Ba7 Bi4 O1 [C2/m], Hᵢ center; the study of a defect (r2SCAN+rVV10, against HSE06's band edges); defect formation enthalpy at mid-gap E_F under the growth conditions most favourable to the defect: 0.27 eV
B4 Co2 Nb1 [Immm], (1 1 0) slab, ISPIN = 1; r2SCAN meta-GGA; work function: 4.69 eV
Co1 Si15 Zr48 [P1]; DFT-LDA; volume per atom: 19.4 Å3/atom
Cu1 Ni2 O4 [I4₁/amd]; r2SCAN meta-GGA; theoretical density: 6.09 g/cm3; energy relative to the most stable decomposition products: -16 meV per atom; E_coh per atom: 4.51 eV per atom; DOS at E_F: 0.48 per eV per atom
Ca7 N6 Ti1 [Ibam]; r2SCAN meta-GGA; K_0: 91 GPa
C2 Ga1 Nb3 [P6₃/mmc], (101̄0) slab; r2SCAN meta-GGA; specific surface energy: 2.02 J/m²
hexagonal palladium silicide, (112̄1) slab; r2SCAN meta-GGA; molecular H₂O adsorption energy (DFT, r2SCAN): -0.38 eV
Er4 Si1 Te3 [Cmmm]; r2SCAN meta-GGA; K_0: 68 GPa